{"formula": "TiTa2NbC4", "sg": "Cmmm", "case": "Ge substituting for C (next to 1 Nb, 4 Ta and 1 Ti), 12.5% Ge", "xc": "DFT (LDA)", "lattice constant a [Å]": 6.379, "lattice constant b [Å]": 8.936, "lattice constant c [Å]": 3.191, "mean distance from the doped site to its 6 nearest neighbours [Å]": 2.400, "change in volume per atom [%]": 7.482}
{"formula": "orthorhombic In₂PSb", "sg": "Pmm2, No. 25", "case": "Te substituting for Sb (site 1 of 4), x_Te = 12.5%", "xc": "DFT-PBE", "lattice constant a [Å]": 4.477, "lattice constant b [Å]": 4.467, "lattice constant c [Å]": 25.23, "mean distance from the doped site to its 4 nearest neighbours [Å]": 2.939, "change in volume per atom [%]": 0.936}